In5BP3Sb3 (P3m1) | HSEsol | calculated band gap: 0.0 eV
hafnium titanium niobium nitride (Hf$_{2}$Ti$_{2}$NbN$_{5}$) (#166), ε$_{biax}$ = +2.4% in the (0001) plane | HSE06 | calculated band gap: 0.0 eV